Simulation summary

LDA predicts that AlGa₅Sc₂ (space group Pbam) has a density of electronic states g(E) within roughly 0.4 eV on either side of the Fermi level of 0.378 states/eV per atom.

r2SCAN predicts that vanadium replacing Cr in CrScO₄ (space group I4₁/amd) (1 in 6) has a lattice parameter a of 6.771 Å, a c-axis lattice parameter of 6.076 Å, an average bond length at the dopant site (4 nearest neighbors) of 1.701 Å and an atomic volume change ΔΩ/Ω0 of 0.208 %.

PBEsol predicts that a neutral missing Ce atom in Ru₂CeGe₂ (space group I4/mmm) (25-atom cell, from the pure elements) has an E_form of 4.67 eV.

HSE06+D3 gives a nanosheet of Ga₂InTe₃ (space group C2/m) (2 layers) a CBM depth below vacuum of 3.48 eV.